First-principles data

formula & symmetry & case & theory & remark & result \\
\hline
PbAgTeF & P4/nmm & - & hybrid DFT (HSE06) & - & computed band gap 1.42 eV \\
ordered Mg0.25Zn0.75Te & P-4m2 & - & vdW-DF-cx & - & directionally averaged hole effective mass (harmonic mean) 0.255 m₀; Hill shear modulus 16.49 GPa; Young's modulus E in the Hill approximation 44.10 GPa; second-order elastic constant C11 78.32 GPa; second-order elastic constant C12 22.92 GPa \\
Li2NbVS4 & P-6m2 & - & hybrid DFT (HSE06) & - & computed band gap 0.56 eV \\
Pd2Co3Pt2Ni & I-4m2 & +0.75% biaxial strain in the (100) plane & hybrid DFT (HSE06) & doubtful: the cells may differ in a second way, such as a distortion that only some of them made, so their differences needn't come from the stated change & density of electronic states g(E) within roughly 0.2 eV on either side of the Fermi level 0.371 states/eV per atom \\